DFT-LDA run on hexagonal Ge2Sb2Te5 finished: computed maximum bandgap in the neighbourhood of the Fermi energy = 0.247 eV, computed energy gap between occupied and unoccupied states = 0.247 eV [observed: optical gap 0.5 eV (hexagonal)]
GGA-PBEsol run on cubic Co1 Fe2 O4 [Fd-3m] (remark: doubtful) finished: electronic density of states near the Fermi level (within about 0.4 eV) = 0.809 states/eV per atom, spin polarization P close to the Fermi level = -91.66 %
MACE-MPA-0+D3(BJ) (machine-learned potential) run on Li2TaNbO6 [R-3] finished: Voigt–Reuss–Hill shear modulus = 96.51 GPa, VRH Young's modulus = 237.5 GPa, elastic constant C11 = 275.2 GPa, elastic constant C12 = 61.59 GPa, elastic constant C13 = 98.95 GPa, elastic constant C33 = 253.2 GPa
r2SCAN+rVV10 run on C [R-3m], sheet, 2 layers finished: cleavage energy = 0.38 J m-2
GGA-PBEsol run on trigonal Cd6 S1 Se5 [P3m1], neutral sulfur-on-selenium antisite defect (site 3 of 5), 36-atom cell finished: mean radial shift ⟨Δr⟩ of the defect's first neighbours (negative if inward) = -0.088 Å, largest host-atom relaxation distance = 0.102 Å
GGA-PBEsol run on rhombohedral Ag1 Al4 Co2 Ru1 [R-3m], nickel-for-cobalt substitution, 1 in 8 finished: lattice constant a = 4.171 Å, c = 20.58 Å, ⟨d⟩ from the doped site to its 14 NNs = 2.738 Å, relative change in mean atomic volume = 0.182 %
GGA-PBE run on orthorhombic Co3 Ni1 Si8 [Pmmm], arsenic-for-silicon substitution (next to 4 Co), 1 in 16 finished: lattice constant a = 3.824 Å, b lattice parameter = 5.391 Å, c = 7.605 Å, ⟨d⟩ from the doped site to its 4 NNs = 2.344 Å, relative change in mean atomic volume = 1.241 %
MACE-MPA-0 (machine-learned potential) run on trigonal Al5 Ga1 N6 [P31m] finished: softest optical mode frequency at q = 0 (negative if unstable) = 191.1 cm-1
GGA-PBE run on (010) orthorhombic Ge2 Pd1 Ru1 surface [Pmn21], 11.6 Å film finished: surface energy = 1.87 J m-2
GGA-PBEsol run on (001) orthorhombic Mo2 W1 surface [Fmmm], 20.0 Å film finished: electronic density of states near the Fermi level (within about 0.2 eV) = 0.692 states/eV per atom
PBEsol+D3(BJ) run on (11-20) LiNbO3-type MgSiO3 surface, 7.3 Å film finished: electron affinity χ = 3.03 eV
r2SCANh run on monoclinic InGaO3 [C2/m], (100) surface, 6.4 Å film finished: electron affinity χ = 4.20 eV
r²SCAN run on (110) orthorhombic ordered Ge0.25Si0.75 surface [Cmcm], 6.3 Å film, hydrogen-capped finished: E_vac − E_VBM = 4.98 eV
SevenNet-l3i5 (machine-learned potential) run on monoclinic Co5 Ni1 [P2/m] finished: softest optical mode frequency at q = 0 (negative if unstable) = 87.93 cm-1
MACE-MPA-0 (machine-learned potential) run on orthorhombic Ir2 Si2 Ta1 Zr1 [Pmn21] finished: E_f = -0.99 eV per atom
DFT-LDA run on rhombohedral Li2 O6 Sn1 W1 [R3], cadmium-for-lithium substitution (site 1 of 2), 1 in 8 (remark: doubtful: it includes the strain energy of another functional's geometry) finished: substitution energy = 3.54 eV